First-principles data

formula & space group & theory & result \\
\hline
Bi₂O₂BrCl & No. 99 & DD-r²SCANH with spin-orbit coupling & difference between the lowest direct and fundamental band gaps (E_dir − Eg) in DD-r2SCANH 0.35 eV \\
Tb2Fe3Al & R-3m & r²SCAN & shear modulus G 53 GPa; Young's modulus (Y) 132 GPa \\
Pd₅ZnAl₂ & No. 55 & r²SCAN+rVV10 & K0 181 GPa \\
Ag2BeSnTe4 & I-4 & r²SCAN+rVV10 & shear modulus G 17 GPa; Young's modulus (Y) 47 GPa \\
B2 TiCo & No. 221 & r²SCAN, with independent particles & film extinction coefficient at 193 nm 2.21; real part of the film's complex refractive index at 193 nm 0.78; film thickness required to reach an optical density of 3 at 193 nm 52 nm \\
GeBrF & No. 62 & r²SCAN+rVV10 & V/N 22.5 Å³/atom \\
MgHf3N4 & R-3m & r²SCAN, at 300 K with vibrations & phonon-corrected volume V at 300 K from the r2SCAN meta-GGA 11.51 Å³/atom \\
Cu₂HgGeSe₂S₂ & No. 5 & HSE & net magnetic moment μ 0.00 μ_B/atom \\